HfO2 (P42/nmc) (+2.25% biaxial strain in the (001) plane, other dimensions held) was studied in LDA, where its average nearest-neighbor distance ⟨d_NN⟩ equals 2.070 Å, its shortest O–neighbor distance in the first coordination shell equals 2.070 Å and its longest O–neighbour distance in the first coordination sphere equals 2.600 Å.
Within LDA, an ultrathin sheet of MoWTe4 (isotropic in-plane strain of -0.75%) is found to have an average nearest-neighbor distance ⟨d_NN⟩ of 2.692 Å, a vertical distance between the top and bottom atoms of 3.628 Å, a shortest W–neighbor distance in the first coordination shell of 2.695 Å and a longest W–neighbour distance in the first coordination sphere of 2.697 Å.
Within rev-vdW-DF2, MoTeO6 (Pmn2_1) ((010) biaxial strain, ε_∥ = +2%, ε_⊥ = 0) is found to have an average nearest-neighbor distance ⟨d_NN⟩ of 1.852 Å, a shortest Te–neighbor distance in the first coordination shell of 1.828 Å and a longest Te–neighbour distance in the first coordination sphere of 2.027 Å.
Within r²SCAN+D3(BJ), SnGeSe4 (P-3m1) (+2.4% uniaxial deformation along [0001], cell otherwise fixed) is found to have an average nearest-neighbor distance ⟨d_NN⟩ of 2.639 Å, a shortest Sn–neighbor distance in the first coordination shell of 2.683 Å and a longest Sn–neighbour distance in the first coordination sphere of 2.683 Å.
Within PBEsol, GaScO3 (Cm) (with the lattice vectors of GaAlO3) is found to have an average nearest-neighbor distance ⟨d_NN⟩ of 1.864 Å and a mean first-shell distance at the Sc site of 1.977 Å.
Within PBE, silver chromium diselenide (R3m) ((11-20) biaxial strain, ε_∥ = +3%, ε_⊥ = 0) is found to have an average nearest-neighbor distance ⟨d_NN⟩ of 2.589 Å, a shortest Cr–neighbor distance in the first coordination shell of 2.560 Å and a longest Cr–neighbour distance in the first coordination sphere of 2.634 Å.
SnGe3Se4 (Pm) (+2% uniaxial strain along [100], other dimensions held) was studied in rev-vdW-DF2, where its average nearest-neighbor distance ⟨d_NN⟩ equals 2.617 Å, its shortest Sn–neighbor distance in the first coordination shell equals 2.784 Å and its longest Sn–neighbour distance in the first coordination sphere equals 2.806 Å.
InGa2P2Sb (Imm2) (on the lattice of InGa2As2Sb) was studied in PBEsol, where its average nearest-neighbor distance ⟨d_NN⟩ equals 2.498 Å and its average nearest-neighbor distance at the 4-coordinate P site equals 2.503 Å.
Ag3Co (Imm2) (on the lattice of Ru3Co) was studied in PBEsol, where its average nearest-neighbor distance ⟨d_NN⟩ equals 2.528 Å and its average nearest-neighbor distance at the 12-coordinate Ag site equals 2.617 Å.
TaHfWC3 (Imm2) (with the lattice vectors of TaNbWC3) was studied in PBE, where its average nearest-neighbor distance ⟨d_NN⟩ equals 2.207 Å and its average nearest-neighbor distance at the 6-coordinate Hf site equals 2.239 Å.
ZrTi4N5 (R-3m) (+1.6% biaxial strain in the (10-10) plane, other dimensions held) was studied in PBE, where its average nearest-neighbor distance ⟨d_NN⟩ equals 2.159 Å, its shortest Zr–neighbor distance in the first coordination shell equals 2.271 Å and its longest Zr–neighbour distance in the first coordination sphere equals 2.283 Å.
Zr2HfCN2 (I4/mmm) (with the lattice vectors of Ti2HfCN2) was studied in PBE, where its average nearest-neighbor distance ⟨d_NN⟩ equals 2.164 Å and its average nearest-neighbor distance at the 6-coordinate Zr site equals 2.203 Å.
PtNi3Ge4 (Pm) ((100) biaxial strain, ε_∥ = +1%, ε_⊥ = 0) was studied in PBE, where its average nearest-neighbor distance ⟨d_NN⟩ equals 2.404 Å, its shortest Pt–neighbor distance in the first coordination shell equals 2.466 Å and its longest Pt–neighbour distance in the first coordination sphere equals 2.959 Å.
Within PBE, YInSc4Al2N8 (Cm) (with the lattice vectors of YInGa4Al2N8) is found to have an average nearest-neighbor distance ⟨d_NN⟩ of 1.952 Å and an average nearest-neighbor distance at the 4-coordinate Sc site of 2.041 Å.
AlSiGeNbO8 (I-4m2) (on the lattice of ScSiGeNbO8) was studied in r2SCAN, where its average nearest-neighbor distance ⟨d_NN⟩ equals 1.761 Å and its average nearest-neighbor distance at the 8-coordinate Al site equals 2.162 Å.
Within PBE, NaSb (P2_1/c) (+3% uniaxial deformation along [100], cell otherwise fixed) is found to have an average nearest-neighbor distance ⟨d_NN⟩ of 3.091 Å, a shortest Sb–neighbor distance in the first coordination shell of 2.900 Å and a longest Sb–neighbour distance in the first coordination sphere of 3.479 Å.